When the decomposition of surface-bound IrF6 to surface-bound IrF5 and F on Ir(111) with 11.6 coadsorbed Al atoms per nm² (slab cell with a surface area of 1.03 nm²) is calculated with harmonic transition-state theory on optB88-vdW//rev-vdW-DF2 (remark: the same calculation in rev-vdW-DF2 missed its lab check on clean surfaces' barriers; the surface itself rearranges; an adsorbed state may be short-lived; it may split as it lands; the search may have missed a lower arrangement of the layer; no saddle was found on the path; may be too fast, as any rise to the separated fragments isn't counted; further bonds break past the saddle), the log10 of the forward rate constant in s⁻¹ (200 °C) is 13.0, the log10 of the forward rate constant in s⁻¹ (300 °C) is 13.1 and the log10 of the forward rate constant in s⁻¹ (400 °C) is 13.1.

When gaseous IrOCl3 (name: trichlorooxoiridium) is calculated with ωB97M-V//ωB97X-D3(BJ) (remark: a ground state's spin is unsure), the change in the anion's energy on relaxing from the neutral's geometry is -0.94 eV.

We ran PBEsol on HSE06 geometries on the phosphorus-hydrogen pair (P_Si–H_i) in alpha-quartz SiO2 (charge +1, spin 1/2, about C1 symmetry, nucleus: O with 1 P at 1.55 Å and 1 Si at 1.68 Å, 1.55 Å from the atom with the most spin) (remark: this charge is never the stable one) and found that its isotropic ¹⁷O hyperfine coupling a is -21.0 MHz, its axial ¹⁷O hyperfine coupling b (A∥ = a + 2b) is -19.5 MHz, its quadrupole coupling eQVzz/h of ¹⁷O is -6.17 MHz and its net spin on the atom (in its Voronoi cell) is 0.108 electrons.

We ran transition-state theory on rev-vdW-DF2//r2SCAN+rVV10 on the reaction O-H* + MoCl5 → O-MoCl4* + HCl on a-WO3 surface (4.1 OH nm⁻²) representing the native oxide of tungsten (in-plane cell area 1.46 nm², pressure of the gas 10 Pa) (remark: not checked against measurements; one patch of a glass that a learned potential made) and found that its Arrhenius activation energy of desorption of the gaseous product (250 °C) is 0.26 eV and its log10 of the rate constant of desorption of the gaseous product in s⁻¹ (250 °C) is 12.4.